Calculated properties

## bare Rh(111), surface Rh atom (bonded to H and 9 Rh, and to S of the adsorbate; 0.1 Å above the adsorbate-free surface's top heavy atom; one of 2 alike) beside reacted H2S (split into S (on Rh) and 2 × H (on Rh)), coverage 1.01 per nm²
r2SCAN on r2SCAN+rVV10 geometries results
remark: other products may be lower
Bader charge on Rh in the ground state: 0.07 e
Bader charge on Rh in the core-hole state, including the charge of the hole: -0.05 e

## Rh atom dissolved interstitially in amorphous SiO2, charge 0, mean over cells
DFT-r2SCAN results
remark: a learned potential made the glass
atoms-in-molecules charge of Rh at the migration TS: 0.10 e
M_tot (migration transition state): 1 μ_B
distance between Rh and the closest neighboring atom in the activated state of migration: 2.27 Å
strain energy of the glass at the transition state of migration: 0.73 eV